Computed values

Q: What does G0W0@r2SCAN (with r2SCAN's spin-orbit coupling added) give for Cd5Te4Se (I-4)?
A: The calculated lowest direct energy gap at the G0W0 level including spin–orbit interaction is 1.48 eV and the calculated Eg,dir − Eg (G0W0+SOC) is 0.00 eV.

Task: estimate the G0W0@r2SCAN (with r2SCAN's spin-orbit coupling added) result for BSe (boron monoselenide) (R-3m).
Answer: calculated lowest direct energy gap at the G0W0 level including spin–orbit interaction 4.35 eV and calculated Eg,dir − Eg (G0W0+SOC) 1.25 eV

Task: estimate the G0W0@r2SCAN (with r2SCAN's spin-orbit coupling added) result for AgCdGaTe3 (Cm).
Answer: calculated lowest direct energy gap at the G0W0 level including spin–orbit interaction 0.73 eV and calculated Eg,dir − Eg (G0W0+SOC) 0.00 eV

Task: estimate the G0W0@r2SCAN (with r2SCAN's spin-orbit coupling added) result for PbTi2O6 (C2/m).
Answer: calculated lowest direct energy gap at the G0W0 level including spin–orbit interaction 2.44 eV and calculated Eg,dir − Eg (G0W0+SOC) 0.18 eV

Task: estimate the G0W0@r2SCAN result for Ca3Ti2O7 (Cmc2_1).
Answer: calculated lowest direct energy gap at the G0W0 level including spin–orbit interaction 4.52 eV and calculated Eg,dir − Eg (G0W0+SOC) 0.06 eV

Task: estimate the G0W0@r2SCAN (with r2SCAN's spin-orbit coupling added) result for wurtzite aluminum arsenide.
Answer: calculated lowest direct energy gap at the G0W0 level including spin–orbit interaction 2.92 eV and calculated Eg,dir − Eg (G0W0+SOC) 0.24 eV

Task: estimate the G0W0@r2SCAN (with r2SCAN's spin-orbit coupling added) result for wurtzite indium phosphide (P6_3mc).
Answer: calculated lowest direct energy gap at the G0W0 level including spin–orbit interaction 1.50 eV and calculated Eg,dir − Eg (G0W0+SOC) 0.00 eV

Task: estimate the G0W0@r2SCAN (with r2SCAN's spin-orbit coupling added) result for Sr2Ta2O7 (strontium pyrotantalate) (C2/m).
Answer: calculated lowest direct energy gap at the G0W0 level including spin–orbit interaction 7.02 eV and calculated Eg,dir − Eg (G0W0+SOC) 0.21 eV

Q: What does G0W0@r2SCAN (with r2SCAN's spin-orbit coupling added) give for Ag2CdGeTe4 (I-4)?
A: The calculated lowest direct energy gap at the G0W0 level including spin–orbit interaction is 0.59 eV and the calculated Eg,dir − Eg (G0W0+SOC) is 0.00 eV.

Task: estimate the G0W0@r2SCAN (with r2SCAN's spin-orbit coupling added) result for russellite bismuth tungstate.
Answer: calculated lowest direct energy gap at the G0W0 level including spin–orbit interaction 3.69 eV and calculated Eg,dir − Eg (G0W0+SOC) 0.01 eV

Task: estimate the G0W0@r2SCAN result for calcium metasilicate-walstromite.
Answer: calculated lowest direct energy gap at the G0W0 level including spin–orbit interaction 7.99 eV and calculated Eg,dir − Eg (G0W0+SOC) 0.00 eV

Q: What does G0W0@r2SCAN (with r2SCAN's spin-orbit coupling added) give for perovskite calcium stannate?
A: The calculated lowest direct energy gap at the G0W0 level including spin–orbit interaction is 4.89 eV and the calculated Eg,dir − Eg (G0W0+SOC) is 0.11 eV.

Task: estimate the G0W0@r2SCAN (with r2SCAN's spin-orbit coupling added) result for Ag2CdSiTe2Se2 (C2).
Answer: calculated lowest direct energy gap at the G0W0 level including spin–orbit interaction 1.24 eV and calculated Eg,dir − Eg (G0W0+SOC) 0.00 eV

Task: estimate the G0W0@r2SCAN (with r2SCAN's spin-orbit coupling added) result for ottemannite tin sesquisulfide.
Answer: calculated lowest direct energy gap at the G0W0 level including spin–orbit interaction 1.30 eV and calculated Eg,dir − Eg (G0W0+SOC) 0.06 eV

Q: What does G0W0@r2SCAN (with r2SCAN's spin-orbit coupling added) give for SrTa2O6 (Pnma)?
A: The calculated lowest direct energy gap at the G0W0 level including spin–orbit interaction is 5.27 eV and the calculated Eg,dir − Eg (G0W0+SOC) is 0.00 eV.

Q: What does G0W0@r2SCAN (with r2SCAN's spin-orbit coupling added) give for YTa3O9 (P2_1/m)?
A: The calculated lowest direct energy gap at the G0W0 level including spin–orbit interaction is 4.50 eV and the calculated Eg,dir − Eg (G0W0+SOC) is 0.18 eV.